Calculated properties

compound; space group; theory; remark; softest optical mode frequency at q = 0 (negative if unstable) [cm-1]
GePTe3; R-3; r2SCAN+D3(BJ); doubtful: it relaxed to a cell whose proportions differ from the given one's by over 8%; 31.50